First-principles data

crystal & case & method & minimum interatomic distance between H of the adsorbed molecule and Ti of the substrate surface [Å] & height of the precursor Hf atom above the topmost heavy atom of the undisturbed layer [Å] & q_Bader of the adsorbed molecule [e] \\
\hline
TiN(111), with a full layer of O in the places of the next N, and H on one O in three & tetrakis(dimethylamido)hafnium adsorbed on a full inhibitor layer of trimethoxy(propyl)silane (bound by Si(nPr)(OMe)3 + H* → SiC5H13O2* + CH4O; 1.8 per nm²), less one molecule per cell,, 1.62 nm² cell & r2SCAN+rVV10 & 3.06 & 1.2 & 0.02 \\